Calculated properties

At the PBE level, SnGeSeTe (space group R3m, no. 160) (-0.5% (11-20) biaxial strain) shows a lattice constant c of 21.59 Å, a density of 5.911 g/cm³, a mean distance to the nearest neighbour of 2.863 Å, a shortest distance from Se to its first shell of neighbours of 2.860 Å, a longest distance from Se to its first shell of neighbours of 3.099 Å and a strain normal to the (11-20) plane of 0.240 %.
At the PBEsol level, wurtzite magnesia (ε_[11-20] = +1.6%, uniaxial) shows an energy relative to the unstrained cell of 0.904 meV/atom and a uniaxial stress, positive in tension of 0.810 GPa.
At the MACE-MPA-0 (machine-learned potential) level, Ba2AlTaO6 (barium aluminum tantalate) (space group Fm-3m, no. 225) shows a formation energy of -3.14 eV/atom.
At the rev-vdW-DF2 level, Al8Se7S (space group Pm) shows a volume of 24.7 Å³/atom.
According to GW (G0W0 from PBE), B2 rubidium bromide has a calculated smallest direct gap of 6.477 eV. When RbBr (rocksalt, Fm-3m) is measured, the band gap is 7.4 eV.
According to PBE, Li2Na2SSe (space group R3m, no. 160) has an elastic constant C33 of 44.33 GPa and an elastic constant C44 of 16.58 GPa.
According to PBEsol, ordered GeS0.5Te0.5 (space group Cm, no. 8) has a volume of 22.7 Å³/atom.
According to LDA, Ga2PbO4 (space group Cc, no. 9) (-1.5% (001) biaxial strain) has a mean electron effective mass of 1.09 m_e.
At the PBE+D3(BJ) level, ZrSnS2Se2 (space group P3m1) (+1% uniaxial strain along [1-100]) (remark: doubtful) shows a mean electron effective mass of 0.43 m_e.
According to LDA, CO2 (carbon dioxide) (space group P6222, no. 180) (at p = 6 GPa) (remark: doubtful) has a hole mass (harmonic mean over directions) of 1.554 m_e.
At the optB88-vdW level, 2H-tungsten telluride shows a shear modulus (Hill average) of 36.62 GPa, a Young's modulus (Hill average) of 90.32 GPa, an elastic constant C11 of 143.9 GPa, an elastic constant C12 of 38.26 GPa and an elastic constant C13 of 23.99 GPa. In the lab, WTe2 (Pmn21) shows a Young's modulus of 149.1 GPa (monolayer).
At the PBE level, a 2D form of NbSeTe (under an in-plane biaxial strain of +2%) shows a work function of 5.13 eV.
According to PBEsol, VTaTi2S8 (space group Cmm2, no. 35) (+0.5% (100) biaxial strain) has a volume of 18.8 Å³/atom.
At the PBE+D3(BJ) level, Sn (tin) (space group Fm-3m, no. 225) shows a calculated band gap of 0.00 eV. As measured, Sn (α (gray tin)) has a band gap of 0.0 eV.
According to WC, ordered Si0.5Ge0.25Sn0.25 (space group P3m1, no. 156) (remark: without LO-TO splitting) has a highest zone-center phonon frequency of 436 cm-1.
At the r2SCAN level, CsNC (space group Amm2, no. 38) shows a volume of 25.6 Å³/atom.